Simulation summary

1. Ge-site B impurity in an a-Ti0.50(Si,Ge)0.50 film contacting Si0.5Ge0.5 (site 3 of sample 3, coordination shell of 5 Ti and 2 Ge): r2SCAN volume added by the dopant -0.653 Å³, energy left once the dopant is taken out -0.0015 eV, volume change left once the dopant is taken out, in size 1.0 Å³
2. Ga for Si in plane 1 (site 3, with 1 Ti and 3 Si as neighbours) at a contact of amorphous Ti0.33Si0.67 on Si, sample 4: r2SCAN volume added by the dopant 3.87 Å³, energy left once the dopant is taken out 0.00095 eV, volume change left once the dopant is taken out, in size 0.22 Å³